Al7N8Sc (Cm), Fe on the Al site (Fe_Al), an ordered alloy, on the 2a site with 4 N neighbours at a mean 1.91 Å
functional: r²SCAN
on-site magnetic moment of Fe in the +3 charge state, integrated over the PAW sphere: 1.71 Bohr magnetons
on-site magnetic moment of Fe in the +2 charge state, integrated over the PAW sphere: 2.62 Bohr magnetons
on-site magnetic moment of Fe in the +1 charge state, integrated over the PAW sphere: 3.32 Bohr magnetons
on-site magnetic moment of Fe in the 0 charge state, integrated over the PAW sphere: 3.87 Bohr magnetons
on-site magnetic moment of Fe in the -1 charge state, integrated over the PAW sphere: 3.41 Bohr magnetons
on-site magnetic moment of Fe in the -2 charge state, integrated over the PAW sphere: 2.94 Bohr magnetons